First-principles data

With r²SCAN, we obtain for CoTa$_4$P (P4/mcc, No. 124) a DOS(E$_F$) of 0.48 per eV per atom.

Calculations on LaPt (Cmcm) with r²SCAN yield a DOS(E$_F$) of 0.74 per eV per atom.